r²SCAN gives the manganese cadmium antimonide MnCdSb (P4/nmm, No. 129) a ΔE$_{f}$ of -0.12 eV atom⁻¹.

r²SCAN gives a (010)-oriented surface of hafnium arsenide HfAs (Cmcm, No. 63) a r2SCAN-calculated energy of nondissociative adsorption of CO of -2.64 eV.

r²SCAN gives intermetallic SrIr$_{2}$In$_{5}$ (Immm, No. 71) a density ρ of 9.27 g/cm³, an energy relative to the most stable decomposition products of 23 meV/atom, a cohesive energy E$_{c}$ of 3.89 eV atom⁻¹ and a density of states at the Fermi level of 0.46 per eV per atom.

r²SCAN gives a (111)-oriented surface of intermetallic MgZr$_{2}$Ga$_{2}$ (P4/mbm, No. 127) an E$_{surf}$ of 1.84 J m⁻².

r²SCAN+U predicts that double perovskite Sr$_{2}$NiUO$_{6}$ has a ΔE$_{f}$ of -3.02 eV atom⁻¹.

RPBE predicts that a (0001)-oriented surface of MAX-phase Zr$_{2}$InN has a non-dissociative N$_{2}$ adsorption energy with the RPBE functional of -1.98 eV.

r²SCAN predicts that a (001)-oriented surface of Zn$_{8}$Ge$_{4}$Si$_{4}$BiP$_{15}$ (P1, No. 1) (remark: may be polar) has an E$_{surf}$ of 0.94 J m⁻².

r²SCAN predicts that intermetallic Sc$_{2}$MgCu$_{3}$ (P-3m1, No. 164) has a density ρ of 5.16 g/cm³, an energy relative to the most stable decomposition products of 11 meV/atom, a cohesive energy E$_{c}$ of 3.79 eV atom⁻¹ and a density of states at the Fermi level of 0.60 per eV per atom.

r²SCAN predicts that a (11-23)-oriented surface of intermetallic Li$_{2}$Cu$_{3}$Zn (R-3m, No. 166) has an E$_{surf}$ of 1.21 J m⁻².

r²SCAN gives manganese dissolved at low concentration in intermetallic W$_{15}$Mo$_{16}$Mn (F-43m, No. 216) (remark: with the Mn on Mo) an enthalpy of solution of the dopant of 0.41 eV, an E$_{sol}$(dopant) at the solubility limit of 0.41 eV, a change in supercell volume induced by a single dopant atom of -1.9 Å³ and a binding energy of the impurity-vacancy pair of 0.01 eV.

LDA predicts that a (110)-oriented surface of titanium silicide Ti$_{2}$Si (I4/mcm, No. 140) has an E$_{surf}$ of 2.81 J m⁻².

r²SCAN+rVV10 gives the bismuth iron oxide Bi$_{3}$FeO$_{7}$ (C222$_{1}$, No. 20) a ΔE$_{f}$ of -1.29 eV atom⁻¹.

DD-r²SCANH with spin-orbit coupling predicts that keutschite (AgCu$_{2}$AsS$_{4}$) has a calculated E$_{gap}$ of 1.25 eV.

r²SCAN gives the gadolinium manganese scandium oxide Gd$_{7}$MnSc$_{8}$O$_{16}$ (R-3m, No. 166) a shear modulus G of 52 GPa and a Young's modulus of 136 GPa.

r²SCAN+rVV10 gives the lutetium aluminum carbide LuAl$_{3}$C$_{3}$ (P6$_{3}$/mmc, No. 194) a shear modulus G of 154 GPa and a Young's modulus of 357 GPa.

r²SCAN gives Zr4BN3 (Cmmm) a cell volume per atom of 12.7 Å3/atom.

r²SCAN+D4 predicts that the (11-23) surface of Ag2HfBr6 (R-3) has an E$_{surf}$ of 0.23 J m⁻².

RPBE gives a (0001)-oriented surface of intermetallic Mn$_{3}$Pt (P6$_{3}$/mmc, No. 194) a RPBE adsorption energy of O of -1.08 eV, a RPBE adsorption energy of N of -0.73 eV and a difference in energy of adsorption (N minus O) at the GGA-RPBE level of 0.353 eV.

r²SCAN+rVV10, without spin-orbit coupling, averaged at 300 K, over all directions predicts that the sodium silver antimonide Na$_{2}$AgSb (Cmcm, No. 63) has an average hole effective mass of 0.54 mₑ.

HSE06+MBD-FI (on r²SCAN+rVV10's structures) predicts that 1T-chromium diselenide (scheme: MBD-FI, parts: layers) has an exfoliation energy E$_{exf}$ from HSE06 with the MBD-FI dispersion correction of 26.6 meV Å⁻².

r²SCAN predicts that a neutral Pt vacancy in intermetallic MgPt$_{7}$ (Fm-3m, No. 225) (Pt-rich chemical potentials) has a defect formation energy of 1.03 eV.

r²SCAN predicts that dolomite-type CaSn(BO$_{3}$)$_{2}$ has a shear modulus G of 64 GPa and a Young's modulus of 165 GPa.

HSE06 predicts that Sm2CuMnO6 (P21/c) has a density ρ of 7.58 g/cm³ and an energy relative to the most stable decomposition products of -18 meV/atom.

r²SCAN gives the (11-23) surface of CaLaIn (P63/mmc) a work function φ of 2.94 eV.